Relaxed structures from a DFT study of Zn on Hf's site near the interface of amorphous HfO2 on amorphous InGaZn4O7

They can include metastable forms and reference structures, such as a clean host or a free molecule. Learned potentials proposed many of the starting structures, and made any amorphous part.

A periodic cell (Ga11Hf39In11O157Zn45, charge +1, net moment 1 μB), relaxed in r2SCAN:
263
Lattice="11 0 0 0 11 0 0 0 26.5684" pbc="T T T"
O 4.382 8.643 0.153
O 10.948 7.14 0.518
O 2.951 6.511 0.675
O 9.729 9.515 0.824
In 1.471 2.511 0.858
O 6.766 8.983 0.922
Zn 7.35 7.124 1.108
Zn 0.185 10.782 1.052
O 6.187 5.558 1.307
Zn 5.91 1.815 1.435
O 5.179 0.004 1.508
O 1.295 4.482 1.479
Zn 2.877 8.382 1.494
O 1.873 9.973 1.538
In 8.003 10.52 1.571
O 10.867 1.576 2.021
Zn 4.437 6.026 1.975
Zn 3.342 0.078 2.166
Zn 10.167 7.934 2.157
O 7.812 1.457 2.275
O 2.637 1.872 2.486
Zn 5.552 9.161 2.528
O 5.397 3.262 2.577
O 8.901 4.133 2.685
Zn 6.928 4.38 2.705
Ga 9.307 2.368 2.776
O 8.431 7.267 2.774
O 4.269 7.804 2.895
Zn 1.479 5.178 3.23
O 3.463 5.427 3.617
O 0.121 6.516 3.629
O 7.073 9.976 3.576
Zn 0.994 1.845 3.723
In 3.745 3.224 3.758
O 10.274 9.182 3.889
O 4.026 10.572 3.998
In 9.048 5.726 4.125
Zn 5.814 0.246 4.397
O 1.725 3.534 4.45
O 9.968 1.877 4.514
Zn 8.229 8.718 4.486
O 7.09 4.884 4.633
Ga 3.648 7.046 4.622
O 2.212 8.349 4.589
Ga 0.415 7.96 4.747
Zn 10.162 10.94 4.722
O 5.045 2.066 5.039
O 1.295 0.3 5.091
Ga 2.769 10.035 5.16
Zn 6.388 3.361 5.499
O 8.275 7.199 5.677
O 5.071 7.38 5.741
Zn 1.056 4.699 5.933
O 10.055 4.965 5.859
Zn 9.577 3.072 6.108
Zn 6.536 6.134 6.121
O 8.911 10.364 6.096
O 2.406 6.085 6.287
O 6.035 10.854 6.392
O 0.087 7.909 6.549
Ga 1.192 1.362 6.64
O 7.787 2.419 6.742
Zn 4.696 1.313 6.783
Zn 5.403 8.986 6.769
Ga 7.726 0.497 6.935
O 0.476 3.009 6.934
O 5.349 4.482 6.905
O 3.361 9.516 6.867
In 9.469 6.565 7.337
O 2.863 1.144 7.395
Zn 10.256 9.553 7.364
Zn 3.717 5.29 7.526
Zn 2.009 7.653 7.525
O 0.059 0.342 7.681
O 7.609 5.535 7.99
In 6.585 3.649 8.448
O 6.379 8.357 8.398
Ga 2.695 10.465 8.433
O 5.226 2.011 8.542
O 7.716 0.273 8.747
Zn 0.643 3.862 8.741
O 10.647 5.519 8.745
O 1.437 9.124 8.714
O 9.443 8.38 8.752
O 2.603 4.157 8.928
O 3.498 6.907 8.879
Zn 3.314 2.364 9.232
Ga 0.228 0.901 9.434
Zn 4.656 8.357 9.478
Zn 5.78 0.506 9.606
In 6.736 6.457 9.648
O 4.199 10.249 9.598
O 2.041 0.774 9.81
In 7.789 9.347 9.808
O 10.69 2.572 9.857
O 5.332 4.895 10.075
In 0.025 8.904 10.286
Zn 8.303 1.341 10.449
O 7.364 3.097 10.439
O 10.082 10.847 10.364
In 3.254 5.54 10.494
Ga 10.314 5.88 10.494
O 8.45 6.088 10.896
O 6.024 7.972 10.913
O 0.625 7.047 11.016
O 4.044 2.098 11.077
O 6.943 10.961 11.083
Zn 5.557 3.358 11.391
O 8.994 8.834 11.538
In 3.263 10.927 11.498
Zn 8.43 4.234 11.655
O 1.512 9.734 11.741
Zn 10.793 2.571 11.813
O 10.43 4.502 11.756
O 2.311 4.518 12.121
O 3.679 6.871 12.208
O 9.107 1.553 12.343
Zn 2.011 7.973 12.326
Zn 9.524 10.589 12.262
Zn 2.763 2.623 12.475
Zn 8.311 7.341 12.533
Ga 5.156 7.937 12.639
O 4.753 9.774 12.579
Zn 6.427 10.809 12.918
O 1.012 1.728 13.048
Zn 0.578 5.306 13.131
O 5.129 4.012 13.222
O 3.702 0.937 13.422
O 6.581 7.018 13.443
O 8.196 4.081 13.587
Zn 3.476 5.162 13.635
O 6.553 1.637 13.765
O 1.272 6.977 13.818
Ga 8.31 2.259 13.913
O 9.492 6.588 13.914
Zn 1.057 10.776 13.878
Zn 6.52 5.087 13.98
O 10.206 9.976 13.987
Zn 10.646 8.065 14.328
O 2.379 9.436 14.252
O 7.153 9.628 14.324
O 2.912 3.109 14.448
Zn 4.143 10.224 14.548
Hf 4.828 2.274 14.7
O 10.938 4.139 14.712
O 4.622 8.192 14.73
Hf 1.086 2.481 15.055
O 9.452 1.527 15.217
Hf 9.319 5.205 15.384
O 3.1 5.798 15.447
Hf 2.52 7.79 15.381
Hf 8.685 10.405 15.366
Hf 6.545 7.838 15.54
O 7.308 5.891 15.648
O 1.188 0.628 15.746
O 4.685 0.632 15.945
O 5.082 3.757 16.067
O 0.591 8.19 16.079
O 8.633 8.381 16.058
O 8.19 3.717 16.238
O 7.375 0.692 16.331
O 1.84 3.25 16.835
O 5.408 6.609 17
O 6.001 9.144 17.016
Hf 3.358 4.676 17.126
O 2.993 8.843 17.064
O 9.869 6.041 17.156
O 9.509 10.155 17.193
Zn 1.658 10.359 17.187
Hf 8.669 2.032 17.272
Hf 6.604 4.749 17.388
Hf 10.233 8.041 17.528
Hf 5.825 0.117 17.59
O 10.217 3.547 18.135
O 10.274 1.076 18.219
Hf 4.481 7.956 18.152
O 2.249 0.862 18.344
O 2.975 6.304 18.3
O 7.261 2.977 18.379
O 4.866 4.33 18.494
Hf 0.878 2.446 18.56
O 0.404 9.479 18.581
O 7.574 0.436 18.802
O 7.653 5.858 18.755
O 4.731 9.926 18.91
O 8.827 8.559 18.987
O 5.123 1.546 19.171
O 2.301 3.905 19.206
Hf 9.518 5.159 19.228
O 0.304 6.956 19.293
Hf 9.368 10.577 19.426
O 5.603 7.463 19.821
Hf 4.186 3.289 20.087
Hf 1.834 5.745 20.11
Hf 7.204 2.034 20.297
Hf 7.634 7.694 20.312
Hf 1.054 8.831 20.341
O 8.618 3.718 20.431
O 2.362 10.432 20.417
Hf 4.353 0.03 20.492
O 0.634 2.075 20.524
O 2.732 7.646 20.633
O 9.002 1.168 20.709
O 10.954 4.745 20.716
O 8.956 6.419 20.974
O 10.848 10.385 20.994
O 5.886 3.446 21.107
O 3.343 1.721 21.175
O 3.58 5.069 21.174
O 8.306 9.563 21.225
O 6.177 0.534 21.352
Hf 9.974 2.756 21.574
Hf 4.672 7.42 21.66
Hf 1.583 0.763 21.824
O 4.664 9.504 21.85
O 10.941 8.031 22.026
O 6.67 8.043 22.168
O 1.404 5.987 22.308
Hf 10.217 5.929 22.496
O 7.865 2.538 22.637
O 5.763 5.91 22.614
Hf 6.54 10.092 22.705
Hf 9.835 9.877 22.768
O 10.84 1.194 22.916
O 1.709 9.773 22.899
O 1.762 3.329 22.985
Hf 6.559 4.097 22.962
O 10.305 3.968 23.19
Hf 2.987 4.757 23.151
O 3.554 7.262 23.349
Hf 1.529 7.777 23.419
O 8.27 5.498 23.472
O 8.262 10.903 23.526
O 4.637 3.529 23.633
O 8.825 8.276 23.739
O 2.357 1.049 23.757
Hf 7.089 7.112 24.087
O 5.722 0.626 24.188
O 10.963 6.755 24.44
Hf 0.556 2.507 24.477
O 6.017 8.914 24.501
Hf 7.757 1.512 24.65
O 10.82 9.658 24.625
Hf 4.066 1.926 24.843
Zn 9.14 4.153 24.895
O 2.472 5.681 24.895
O 7.183 3.58 24.957
Hf 1.848 10.473 24.95
O 9.548 2.118 25.082
O 5.587 6.138 25.245
O 2.172 8.462 25.233
Hf 3.896 7.192 25.482
O 2.402 2.911 25.609
Hf 9.856 8.131 25.607
O 3.662 0.054 25.734
O 10.986 4.129 25.729
O 8.179 7.062 25.897
O 0.814 0.877 26.029
Hf 5.546 10.199 26.068
O 7.294 0.377 26.287
Zn 5.917 4.426 26.256
O 5.139 2.615 26.367
Hf 1.098 5.652 26.425

A periodic cell (Ga11Hf39In11O157Zn45, charge +2, net moment 2 μB), relaxed in r2SCAN:
263
Lattice="11 0 0 0 11 0 0 0 26.5684" pbc="T T T"
O 4.377 8.567 0.126
O 10.93 7.073 0.536
O 2.928 6.442 0.665
In 1.439 2.469 0.833
O 9.709 9.452 0.847
O 6.738 8.936 0.937
Zn 0.144 10.746 1.028
Zn 7.336 7.089 1.123
O 6.164 5.534 1.316
Zn 5.918 1.754 1.431
O 1.867 9.944 1.419
O 1.262 4.433 1.468
Zn 2.855 8.339 1.463
O 5.155 10.966 1.49
In 7.988 10.463 1.58
O 10.838 1.53 2.001
Zn 4.415 5.997 1.983
Zn 3.312 0.037 2.141
Zn 10.166 7.893 2.175
O 7.788 1.412 2.268
O 2.607 1.832 2.464
O 5.359 3.228 2.509
Zn 5.521 9.121 2.54
O 8.876 4.097 2.665
Zn 6.903 4.335 2.699
Ga 9.285 2.334 2.756
O 8.418 7.237 2.779
O 4.218 7.779 2.88
Zn 1.456 5.149 3.212
O 3.442 5.391 3.61
O 0.109 6.497 3.636
O 7.043 9.942 3.577
Zn 0.969 1.82 3.709
In 3.719 3.19 3.726
O 10.251 9.158 3.898
O 3.993 10.559 3.988
In 9.037 5.688 4.112
Zn 5.789 0.225 4.384
O 1.706 3.504 4.436
O 9.95 1.861 4.495
Zn 8.21 8.676 4.457
O 7.072 4.866 4.605
Ga 3.598 7.017 4.624
O 2.181 8.343 4.568
Zn 10.142 10.923 4.71
Ga 0.395 7.942 4.763
O 5.038 2.06 5.005
O 1.267 0.285 5.093
Ga 2.739 10.02 5.157
Zn 6.374 3.354 5.495
O 8.271 7.178 5.666
O 5.047 7.376 5.707
Zn 1.054 4.676 5.915
O 10.054 4.95 5.85
Zn 9.569 3.057 6.092
Zn 6.522 6.136 6.083
O 8.899 10.379 6.099
O 2.392 6.092 6.25
O 6.014 10.848 6.382
Ga 1.179 1.343 6.644
O 0.086 7.926 6.574
O 7.777 2.416 6.727
Zn 5.375 8.979 6.735
Zn 4.679 1.311 6.752
Ga 7.702 0.499 6.93
O 0.458 2.99 6.934
O 5.358 4.504 6.878
O 3.305 9.489 6.873
In 9.47 6.557 7.319
O 2.859 1.136 7.386
Zn 10.204 9.565 7.363
Zn 3.719 5.305 7.478
Zn 2 7.668 7.539
O 0.091 0.309 7.726
O 7.636 5.523 7.972
O 6.363 8.35 8.349
In 6.595 3.658 8.423
Ga 2.682 10.463 8.45
O 5.244 2.024 8.491
O 7.73 0.276 8.747
Zn 0.647 3.874 8.726
O 10.672 5.547 8.737
O 3.498 6.904 8.847
O 9.406 8.397 8.763
O 1.473 9.094 8.828
O 2.608 4.164 8.874
Zn 3.327 2.375 9.183
Zn 4.645 8.364 9.432
Ga 0.254 0.929 9.463
Zn 5.798 0.536 9.568
In 6.74 6.468 9.594
O 4.229 10.266 9.568
O 2.065 0.778 9.817
In 7.728 9.35 9.811
O 10.741 2.603 9.898
O 5.35 4.908 10.026
In 10.946 8.938 10.285
Zn 8.304 1.372 10.445
O 7.38 3.125 10.423
In 3.287 5.505 10.444
O 10.126 10.887 10.429
Ga 10.286 5.894 10.472
O 8.431 6.121 10.882
O 6.065 8.008 10.86
O 4.043 2.163 11.026
O 0.548 7.105 11.05
O 6.936 0.003 11.089
Zn 5.573 3.375 11.361
In 3.375 0.041 11.475
O 8.956 8.88 11.547
Zn 8.412 4.272 11.663
O 10.413 4.562 11.773
Zn 10.811 2.64 11.861
O 1.624 9.825 11.884
O 2.274 4.612 12.108
O 3.703 6.911 12.106
Zn 2.05 7.965 12.135
O 9.111 1.618 12.337
Zn 9.413 10.634 12.285
Zn 2.765 2.702 12.469
Zn 8.281 7.361 12.522
Ga 5.165 7.979 12.554
O 4.733 9.785 12.561
Zn 6.392 10.842 12.922
Zn 0.549 5.539 13.083
O 1.007 1.804 13.17
O 5.129 4.058 13.157
O 3.772 1.042 13.405
O 6.529 7.06 13.437
Zn 1.053 10.817 13.55
O 8.172 4.132 13.605
Zn 3.501 5.23 13.576
O 6.558 1.659 13.765
O 1.291 7.267 13.763
Ga 8.296 2.296 13.902
O 9.512 6.66 13.882
O 10.207 10.088 14.002
Zn 6.454 5.105 14.056
O 7.166 9.663 14.326
Zn 10.582 8.176 14.396
O 2.967 3.262 14.489
Zn 4.131 10.331 14.514
Hf 4.835 2.297 14.681
O 10.971 4.317 14.66
O 4.537 8.31 14.735
O 2.208 9.959 14.853
Hf 1.158 2.778 15.088
O 9.378 1.566 15.229
Hf 9.266 5.245 15.328
O 3.104 5.975 15.345
Hf 2.465 7.92 15.387
Hf 8.682 10.434 15.414
Hf 6.489 7.918 15.498
O 7.311 5.999 15.661
O 4.615 0.742 16.036
O 5.196 3.892 15.957
O 8.724 8.54 16.13
O 8.173 3.748 16.239
O 0.531 8.07 16.151
O 7.311 0.665 16.341
O 1.07 1.284 16.412
Zn 2.118 10.608 16.792
O 1.839 3.693 16.851
Hf 3.479 4.88 17.011
O 5.319 6.566 16.978
O 5.944 9.137 17.005
Hf 8.621 2.038 17.244
O 9.801 5.914 17.159
O 2.947 8.814 17.166
O 9.721 10.641 17.306
Hf 6.614 4.748 17.387
Hf 5.8 0.121 17.632
Hf 10.198 7.884 17.599
O 10.148 0.803 18.119
O 10.193 3.299 18.173
Hf 4.47 7.949 18.171
O 2.337 0.791 18.306
Hf 1.04 2.387 18.352
O 7.237 2.96 18.372
O 4.87 4.288 18.447
O 2.979 6.298 18.356
O 7.539 0.384 18.833
O 7.666 5.824 18.804
O 0.102 9.276 18.82
O 8.601 8.523 18.852
O 4.743 9.89 18.952
O 5.129 1.503 19.2
Hf 9.549 5.043 19.226
O 0.205 6.675 19.221
O 2.282 3.78 19.313
Hf 9.288 10.412 19.561
O 5.568 7.368 19.821
Hf 4.184 3.242 20.041
Hf 1.81 5.651 20.106
Hf 7.204 1.977 20.302
Hf 7.609 7.545 20.258
O 0.624 1.932 20.382
Hf 1.074 8.834 20.446
O 8.605 3.641 20.457
O 2.384 10.363 20.502
Hf 4.368 10.975 20.546
O 8.999 1.115 20.711
O 10.942 4.61 20.74
O 2.681 7.553 20.698
O 8.973 6.327 20.981
O 5.881 3.399 21.097
O 10.85 10.362 21.097
O 3.362 1.675 21.175
O 3.596 5.026 21.187
O 8.344 9.45 21.227
O 6.201 0.453 21.373
Hf 10.053 2.685 21.496
Hf 4.657 7.321 21.66
Hf 1.575 0.758 21.791
O 4.674 9.416 21.87
O 10.951 7.937 22.038
O 6.678 7.945 22.141
O 1.379 5.869 22.318
Hf 10.21 5.835 22.506
O 5.779 5.839 22.625
O 7.803 2.443 22.683
Hf 6.566 9.971 22.683
Hf 9.882 9.771 22.836
O 10.848 1.178 22.916
O 1.757 3.202 22.929
Hf 6.519 4.003 22.948
O 1.638 9.674 22.952
Hf 2.964 4.655 23.132
O 10.304 3.875 23.177
O 3.566 7.181 23.366
Hf 1.545 7.664 23.429
O 8.26 5.364 23.534
O 8.277 10.797 23.529
O 4.621 3.439 23.62
O 8.847 8.152 23.73
O 2.382 0.945 23.751
Hf 7.084 7.032 24.082
O 5.716 0.554 24.194
Hf 0.551 2.445 24.462
O 10.965 6.674 24.465
O 6.057 8.845 24.492
Hf 7.731 1.401 24.62
O 10.773 9.62 24.71
Hf 4.039 1.814 24.787
Zn 9.119 4.044 24.861
O 2.455 5.597 24.873
O 7.137 3.47 25.009
Hf 1.833 10.385 24.975
O 9.513 2.088 25.092
O 5.584 6.061 25.24
O 2.151 8.369 25.245
Hf 3.885 7.1 25.486
O 2.43 2.841 25.592
Hf 9.838 8.046 25.636
O 10.987 4.053 25.714
O 3.659 10.989 25.74
O 8.151 7.002 25.907
O 0.789 0.844 25.998
Hf 5.546 10.12 26.068
O 7.291 0.299 26.284
O 5.2 2.578 26.335
Zn 5.917 4.407 26.284
Hf 1.079 5.6 26.407

A periodic cell (Ga11Hf39In11O157Zn45, charge +2), relaxed in r2SCAN:
263
Lattice="11 0 0 0 11 0 0 0 26.5684" pbc="T T T"
O 4.362 8.57 0.158
O 10.937 7.087 0.536
O 2.928 6.437 0.667
In 1.489 2.46 0.833
O 9.714 9.47 0.831
O 6.751 8.939 0.928
Zn 0.174 10.741 1.04
Zn 7.332 7.082 1.114
O 6.17 5.52 1.303
Zn 5.89 1.767 1.437
O 1.282 4.42 1.472
Zn 2.85 8.326 1.487
O 5.158 10.954 1.528
O 1.847 9.917 1.554
In 7.988 10.481 1.564
O 10.867 1.534 2
Zn 4.425 5.98 1.975
Zn 3.319 0.017 2.178
Zn 10.172 7.906 2.167
O 7.804 1.417 2.269
O 2.633 1.826 2.471
Zn 5.538 9.111 2.539
O 5.397 3.224 2.573
Ga 9.306 2.332 2.741
O 8.905 4.097 2.651
Zn 6.932 4.337 2.68
O 8.429 7.232 2.771
O 4.244 7.761 2.885
Zn 1.47 5.133 3.216
O 3.447 5.384 3.611
O 0.122 6.48 3.635
O 7.061 9.938 3.575
Zn 0.985 1.809 3.703
In 3.738 3.184 3.737
O 10.262 9.143 3.892
O 4.013 10.542 4.018
In 9.06 5.678 4.098
Zn 5.808 0.223 4.374
O 1.722 3.486 4.446
Zn 8.217 8.651 4.426
O 9.961 1.851 4.488
O 7.107 4.854 4.608
Ga 3.622 7.009 4.608
O 2.196 8.32 4.573
Zn 10.147 10.913 4.686
Ga 0.408 7.928 4.754
O 5.046 2.037 5.022
O 1.274 0.267 5.088
Ga 2.743 10 5.159
Zn 6.379 3.341 5.459
O 8.289 7.17 5.66
O 5.056 7.349 5.715
O 10.068 4.933 5.844
Zn 1.064 4.655 5.916
Zn 9.573 3.042 6.075
Zn 6.543 6.119 6.067
O 8.922 10.381 6.094
O 2.393 6.067 6.263
O 6.03 10.828 6.385
Ga 1.188 1.322 6.635
O 0.1 7.913 6.568
O 7.784 2.402 6.728
Zn 5.397 8.966 6.706
Zn 4.688 1.284 6.755
Ga 7.716 0.487 6.918
O 0.457 2.961 6.936
O 5.374 4.482 6.876
O 3.308 9.462 6.874
In 9.489 6.535 7.299
Zn 10.206 9.544 7.343
O 2.867 1.115 7.385
Zn 3.735 5.284 7.461
Zn 2.014 7.644 7.528
O 0.133 0.264 7.73
O 7.662 5.487 7.96
O 6.385 8.329 8.324
In 6.617 3.62 8.399
Ga 2.684 10.44 8.436
O 5.251 2.001 8.5
O 7.752 0.255 8.738
Zn 0.656 3.849 8.717
O 10.692 5.528 8.723
O 3.522 6.874 8.842
O 9.425 8.377 8.757
O 2.616 4.137 8.874
O 1.508 9.052 8.851
Zn 3.339 2.353 9.175
Zn 4.659 8.347 9.388
Zn 5.822 0.498 9.543
Ga 0.266 0.907 9.457
O 4.244 10.248 9.548
In 6.746 6.433 9.559
O 2.076 0.759 9.814
In 7.744 9.322 9.791
O 10.741 2.578 9.892
O 5.361 4.881 10.042
In 10.956 8.914 10.273
Zn 8.322 1.351 10.429
O 7.385 3.097 10.417
In 3.296 5.477 10.433
Ga 10.288 5.87 10.45
O 10.145 10.868 10.434
O 6.085 7.973 10.818
O 8.438 6.1 10.862
O 4.035 2.145 11.039
O 0.541 7.079 11.061
O 6.956 10.982 11.074
In 3.384 0.021 11.441
Zn 5.577 3.348 11.359
O 8.964 8.866 11.539
Zn 8.413 4.252 11.643
O 10.412 4.539 11.758
Zn 10.805 2.615 11.853
O 1.644 9.81 11.885
O 2.274 4.596 12.106
O 3.708 6.878 12.105
Zn 2.061 7.948 12.124
O 9.106 1.598 12.339
Zn 9.424 10.615 12.281
Zn 2.752 2.68 12.454
Zn 8.3 7.338 12.498
Ga 5.194 7.925 12.49
O 4.773 9.736 12.48
Zn 6.426 10.822 12.899
Zn 0.528 5.559 13.043
O 1.002 1.786 13.175
O 5.128 4.007 13.186
O 3.8 0.986 13.414
O 6.548 7.042 13.408
O 8.168 4.119 13.589
Zn 3.499 5.203 13.574
Zn 1.06 10.791 13.551
O 1.28 7.26 13.749
O 6.548 1.631 13.785
Ga 8.286 2.287 13.895
O 9.506 6.651 13.881
Zn 6.459 5.101 14.016
O 10.209 10.084 14.01
O 7.158 9.66 14.34
Zn 4.162 10.221 14.337
Zn 10.561 8.167 14.428
O 2.955 3.215 14.466
O 10.966 4.342 14.642
Hf 4.824 2.259 14.7
O 4.554 8.266 14.719
O 2.258 9.907 14.803
Hf 1.131 2.826 15.062
O 9.373 1.568 15.228
Hf 9.236 5.248 15.331
O 3.089 5.928 15.35
Hf 2.437 7.867 15.379
Hf 8.684 10.436 15.42
Hf 6.463 7.911 15.494
O 7.28 5.987 15.642
O 5.144 3.822 16.001
O 4.511 0.656 16.104
O 8.771 8.558 16.122
O 8.146 3.736 16.231
O 0.543 8.012 16.163
O 7.272 0.673 16.333
O 0.825 1.275 16.39
Zn 2.812 10.569 16.636
O 1.832 3.646 16.827
Hf 3.464 4.858 17.045
O 5.299 6.529 16.976
O 5.969 9.102 17.038
O 9.741 5.933 17.145
O 2.998 8.741 17.145
Hf 8.581 2.026 17.243
O 9.684 10.695 17.344
O 1.811 0.955 17.448
Hf 6.601 4.74 17.398
Hf 10.204 7.885 17.623
Hf 5.831 0.09 17.685
O 10.155 3.375 18.148
O 10.102 0.85 18.174
Hf 4.479 7.886 18.204
Hf 0.915 2.53 18.445
O 7.213 2.939 18.38
O 2.979 6.301 18.373
O 4.865 4.307 18.476
O 7.622 5.82 18.799
O 8.572 8.528 18.834
O 7.508 0.371 18.865
O 0.063 9.25 18.895
O 4.657 9.901 18.93
O 5.038 1.498 19.158
Hf 9.506 5.101 19.25
O 0.171 6.616 19.175
O 2.264 3.825 19.294
Hf 9.29 10.409 19.589
O 5.57 7.395 19.855
Hf 4.187 3.288 20.086
Hf 1.767 5.683 20.146
Hf 7.204 1.993 20.34
Hf 7.601 7.612 20.301
O 0.591 1.976 20.379
O 2.339 10.498 20.42
O 8.591 3.664 20.45
Hf 1.101 8.927 20.517
Hf 4.341 0 20.551
O 8.992 1.135 20.715
O 2.661 7.577 20.701
O 10.917 4.621 20.759
O 8.966 6.371 20.963
O 5.878 3.415 21.112
O 10.837 10.422 21.127
O 3.354 1.722 21.172
O 3.554 5.016 21.219
O 8.365 9.446 21.213
O 6.171 0.48 21.374
Hf 10.002 2.726 21.55
Hf 4.647 7.348 21.7
Hf 1.563 0.831 21.831
O 4.621 9.455 21.876
O 10.938 7.965 22.048
O 6.646 8.02 22.179
O 1.358 5.882 22.33
Hf 10.163 5.874 22.538
O 7.812 2.477 22.645
O 5.777 5.87 22.608
Hf 9.835 9.816 22.847
Hf 6.47 10.045 22.769
O 10.816 1.196 22.929
O 1.678 3.162 22.87
O 1.681 9.676 22.887
Hf 6.527 4.043 22.986
O 10.258 3.913 23.216
Hf 2.891 4.607 23.153
O 3.553 7.218 23.379
Hf 1.527 7.677 23.442
O 8.245 5.449 23.482
O 8.229 10.841 23.515
O 4.593 3.464 23.624
O 2.393 0.954 23.745
O 8.821 8.209 23.758
Hf 7.07 7.061 24.095
O 5.684 0.554 24.192
Hf 0.483 2.457 24.498
O 10.936 6.696 24.464
O 5.999 8.859 24.527
Hf 7.737 1.463 24.648
O 10.796 9.628 24.676
Hf 4.049 1.856 24.854
Zn 9.096 4.111 24.932
O 2.419 5.63 24.861
Hf 1.843 10.407 24.938
O 7.155 3.519 24.971
O 9.518 2.042 25.117
O 5.572 6.07 25.237
O 2.15 8.399 25.246
O 2.362 2.9 25.536
Hf 3.881 7.116 25.492
Hf 9.834 8.073 25.641
O 10.936 4.083 25.742
O 3.634 0 25.769
O 8.164 7 25.906
O 0.82 0.836 26.016
Hf 5.518 10.138 26.106
O 7.26 0.333 26.285
Zn 5.886 4.366 26.273
O 5.086 2.566 26.379
Hf 1.071 5.598 26.424
